{"compound": "rhombohedral Pb₂Cd₂SnSe₅ (112̄0) surface", "space_group": "#166", "system": "4.2 Å film", "method": "DFT (PBEsol)", "surface energy γ [J/m2]": 0.23}
{"compound": "tetragonal Ti₅MoRu₄ (1 1 0) surface", "space_group": "#123", "system": "8.6 Å film", "method": "DFT (r2SCAN)", "surface energy γ [J/m2]": 2.75}
{"compound": "YCu4Zn2", "space_group": "I4/mmm", "system": "(100) surface, 9.5 Å film", "method": "DFT (r2SCAN)", "surface energy γ [J/m2]": 1.56}
{"compound": "hexagonal YZn₂Ga (101̄0) surface", "space_group": "#194", "system": "7.4 Å film", "method": "DFT (r2SCAN)", "surface energy γ [J/m2]": 1.38}
{"compound": "trigonal Ti₅V₇ (101̄0) surface", "space_group": "#164", "system": "12.9 Å film", "method": "DFT (PBEsol)", "surface energy γ [J/m2]": 2.11}
{"compound": "orthorhombic WPt₃ (0 0 1) surface", "space_group": "#59", "system": "9.7 Å film", "method": "PET-OMAD-S (machine-learned potential)", "surface energy γ [J/m2]": 2.04}
{"compound": "trigonal Pd₂Ag₇ (101̄0) surface", "space_group": "#162", "system": "8.5 Å film", "method": "PET-OMat-S (machine-learned potential)", "surface energy γ [J/m2]": 1.03}
{"compound": "orthorhombic ScTi₃ (0 0 1) surface", "space_group": "#63", "system": "4.7 Å film", "method": "DFT (LDA)", "remark": "doubtful: it includes the strain energy of another functional's geometry", "surface energy γ [J/m2]": 1.83}
{"compound": "rhombohedral CuO₂Br (112̄0) surface", "space_group": "#166", "system": "4.7 Å film", "method": "hybrid DFT (HSE06)", "remark": "doubtful: it includes the strain energy of another functional's geometry", "surface energy γ [J/m2]": 0.32}
{"compound": "trigonal MgLaAu₂Zn₂ (112̄0) surface", "space_group": "#164", "system": "6.7 Å film", "method": "AM05", "remark": "doubtful: it includes the strain energy of another functional's geometry", "surface energy γ [J/m2]": 1.33}
{"compound": "tetragonal LiUN₂ (0 0 1) surface", "space_group": "#141", "system": "5.5 Å film", "method": "hybrid DFT (HSE06)", "remark": "doubtful: it includes the strain energy of another functional's geometry", "surface energy γ [J/m2]": 0.74}
{"compound": "PtGe2", "space_group": "Pnnm", "system": "(110) surface, 8.5 Å film", "method": "PET-OMat-S (machine-learned potential)", "surface energy γ [J/m2]": 0.93}
{"compound": "cubic IrGe₂ (1 1 0) surface", "space_group": "#225", "system": "4.2 Å film", "method": "DFT (r2SCAN)", "surface energy γ [J/m2]": 1.08}
{"compound": "tetragonal V₂Ir₃Al (1 1 0) surface", "space_group": "#123", "system": "7.9 Å film", "method": "DFT (PBEsol)", "surface energy γ [J/m2]": 3.05}
{"compound": "hexagonal NiSn (101̄0) surface", "space_group": "#194", "system": "13.6 Å film", "method": "SevenNet-l3i5 (machine-learned potential)", "surface energy γ [J/m2]": 0.90}
{"compound": "cubic Nb (1 1 1) surface", "space_group": "#227", "system": "6.6 Å film", "method": "HSEsol", "remark": "doubtful: it includes the strain energy of another functional's geometry", "surface energy γ [J/m2]": 2.78, "observed": "Nb (Im-3m): mean surface energy 2.1 J/m² (high temperature, near melting point)"}
{"compound": "rhombohedral SrMg₂Rh (112̄0) surface", "space_group": "#160", "system": "6.9 Å film", "method": "HISS", "remark": "doubtful: it includes the strain energy of another functional's geometry", "surface energy γ [J/m2]": 0.75}
{"compound": "C40 TaSi₂ (112̄0) surface", "space_group": "#181", "system": "5.6 Å film", "method": "hybrid DFT (HSE06)", "remark": "doubtful: it includes the strain energy of another functional's geometry", "surface energy γ [J/m2]": 2.55}
{"compound": "monoclinic CaAuInGa (1 0 0) surface", "space_group": "#12", "system": "10.4 Å film", "method": "HISS", "remark": "doubtful: it includes the strain energy of another functional's geometry", "surface energy γ [J/m2]": 0.78}
{"compound": "HfPtAl", "space_group": "P-62m", "system": "(10-10) surface, 6.1 Å film", "method": "vdW-DF2", "remark": "doubtful: it includes the strain energy of another functional's geometry", "surface energy γ [J/m2]": 1.64}
{"compound": "SrCaNiZn", "space_group": "R3m", "system": "(11-20) surface, 4.2 Å film", "method": "hybrid DFT (HSE06)", "remark": "doubtful: it includes the strain energy of another functional's geometry", "surface energy γ [J/m2]": 0.56}
{"compound": "ScRhAs", "space_group": "Pnma", "system": "(001) surface, 7.5 Å film", "method": "DFT (r2SCAN)", "surface energy γ [J/m2]": 1.72}
{"compound": "barite-type TlO₄Cl (0 0 1) surface", "system": "11.2 Å film", "method": "DFT (LDA)", "remark": "doubtful: it includes the strain energy of another functional's geometry", "surface energy γ [J/m2]": 0.14}
{"compound": "rhombohedral Pt₂PdIn₄ (101̄1) surface", "space_group": "#166", "system": "3.6 Å film", "method": "PET-OMAD-S (machine-learned potential)", "surface energy γ [J/m2]": 0.81}